Simulation summary

Within MACE-MPA-0 (machine-learned potential), Ir4NbSn7 in Immm (close pair) is found to have a pair binding energy (negative = bound) of 0.053 eV.

Within HSE, a neutral cadmium vacancy (VCd) in CdNaSb in P4/nmm, tetragonal (supercell of 24 atoms) is found to have a computed widest band gap in the vicinity of the Fermi level of 0.748 eV and a computed HOMO-LUMO energy gap ΔEHL of 0.000 eV.

Within GGA-PBEsol, Ga substituting for Ge in SrAl2Ge2O8 in P-3 (12.5% Ga) is found to have a M_tot per cell of 1 Bohr magnetons and a largest atomic spin magnetic moment of 0.513 Bohr magnetons.

Within r²SCAN, VTi2Ta3C6 in P-1, triclinic is found to have a near-Fermi-level density of states (DOS, window half-width ≈ 0.4 eV) of 0.344 states/eV per atom.

The (001) surface of Ag4Cu in Cmcm (4.0 Å film) was studied in SOGGA, where its work function equals 4.47 eV.

Within GGA-PBEsol, Cd2Si2AsP3 in C2 (remark: doubtful) is found to have a relative permittivity εr (electronic contribution, averaged over directions) of 11.64 and a long-wavelength index of refraction (isotropic average) of 3.412.

A neutral V-on-Pd antisite in VPt6Pd in P4/mmm (32-atom cell) was studied in r²SCAN, where its spin polarisation in the vicinity of the Fermi level equals 24.35 %.

Within GGA-PBEsol, Sc substituting for Sb in rhombohedral Sb2Te3 in R-3m (1 in 14) is found to have a computed widest band gap in the vicinity of the Fermi level of 0.358 eV and a computed HOMO-LUMO energy gap ΔEHL of 0.358 eV. As measured, undoped Sb2Te3 (tetradymite, R-3m) has a band gap of 0.3 eV (298 K).

Within vdW-DF2, a B4P2AsSb(11-20) slab in R3m, rhombohedral (d_slab = 5.1 Å) (remark: doubtful: it includes the strain energy of another functional's geometry) is found to have a γ_surf of 1.08 J/m2.

Within HISS, the (100) surface of CaTiN2 in Pmmn (5.4 Å film) is found to have an ionisation energy of 4.39 eV.

a RhTaP(010) slab in Pnma, orthorhombic (d_slab = 3.7 Å) was studied in r²SCAN, where its near-Fermi-level density of states (DOS, window half-width ≈ 0.2 eV) equals 0.514 states/eV per atom.

Within r²SCAN, a CoRh2(10-10) slab in P-3m1, trigonal (d_slab = 4.6 Å) is found to have a near-Fermi-level density of states (DOS, window half-width ≈ 0.2 eV) of 1.086 states/eV per atom, a spin polarisation in the vicinity of the Fermi level of -20.54 % and a largest atomic spin magnetic moment of 2.201 Bohr magnetons.

Mn2AlZn in P4/mmm was studied in OFR2, where its magnetic moment equals 1.19 μ_B/atom.

Within HSE06+D3(BJ), VSn2Pt2Se10 in P-3m1 is found to have a largest atomic spin magnetic moment of 1.957 Bohr magnetons.

A neutral yttrium vacancy (VY) in FeYC in P42/mmc, tetragonal (24-atom cell, chemical potentials of the pure elements) was studied in DFT-LDA (remark: doubtful: it includes the strain energy of another functional's geometry), where its defect formation energy equals 6.76 eV.

The (100) surface of TiAgAl2 in I-4m2 (3.9 Å film) was studied in HLE17, where its near-Fermi-level density of states (DOS, window half-width ≈ 0.2 eV) equals 1.467 states/eV per atom.

Rh4SmLaSi4 in Cmmm, orthorhombic was studied in GGA-PBEsol, where its calculated density equals 8.018 g/cm3, its mean NN distance equals 2.542 Å, its a equals 5.759 Å, its cell length b equals 10.16 Å, its c equals 5.759 Å and its mean separation ⟨d⟩ between samarium and its 16 closest neighbors equals 3.203 Å.

Zirconium replacing scandium (ZrSc) in Rh9HfSc2 in P4/mmm, tetragonal (1 out of 8) was studied in HSE, where its substitutional energy equals -0.44 eV.

Within rMS-RPBEl, a HfKO3(110) slab in C2/c, monoclinic (d_slab = 7.7 Å) is found to have an EA of 0.82 eV.

A (100)-oriented film of Zn9Hf2Sc (around 8 Å in thickness, indices relative to the ordered structure's axes) was studied in vdW-DF3-opt1, where its work function equals 4.29 eV.

An ultrathin sheet of ZnSnS2 in P63mc, hexagonal (2L) was studied in rVV10, where its computed band gap equals 0.00 eV.

The (11-20) surface of InSbSnS in R3m (9.5 Å film) was studied in HLE16, where its EA equals 4.67 eV.

A (100)-oriented film of Fe4YGe2 (~7 Å thick, outermost Ge replaced by Si) was studied in r²SCAN, where its magnetic moment equals 1.20 μ_B/atom.

Within r²SCAN, the (101) surface of CoNi4Cu in P4/mmm (7.2 Å film) is found to have a near-Fermi-level density of states (DOS, window half-width ≈ 0.2 eV) of 0.970 states/eV per atom, a spin polarisation in the vicinity of the Fermi level of -68.92 % and a largest atomic spin magnetic moment of 2.072 Bohr magnetons.